Computed values

Crystal; Space group; Case; Method; Remark; Result
tetragonal O4PbZr; I4_1/a; -; hybrid DFT (HSE06); -; "theoretical minimum vertical band gap 2.984 eV; harmonic average of the effective mass of holes over crystal directions 3.406 m_e"
monoclinic Cl2HfS4Tl2Zr; Pm; -; hybrid DFT (HSE06); doubtful: two programs disagree under PBEsol; conventional unit-cell parameter β 104.6 deg
hexagonal Ru3Ta4; P6/mmm; -; hybrid DFT (HSE06); doubtful: it includes the strain energy of another functional's geometry; enthalpy of formation -0.21 eV/atom
hexagonal CHfSeZr; P-6m2; lattice parameters set to HfZrCS values; WC; -; DOS near E_F (about ±0.2 eV) 0.171 states/eV per atom